DFT results

Compound; Case; Theory; Remark; Stable charge across the gap of amorphous InGa3Zn2O8 [e]
interstitial H near the interface of amorphous Al2O3 on amorphous InGa3Zn2O8; 5.5 Å into the amorphous InGa3Zn2O8 from interface 2, bonded to 1 O at charge +1, bonded to 2 Ga at charge -1; HISS; "one site in one model; shallow levels aren't counted"; 1